DFT results

trigonal Cs₂NaTa₃O₉ [P3̄m1]
functional: MACE-MPA-0+D3(BJ) (machine-learned potential)
heat of formation: -2.7 eV per atom

trigonal LaInSi₂ [P3̄m1]
functional: RPA@r2SCAN
heat of formation: -0.4 eV per atom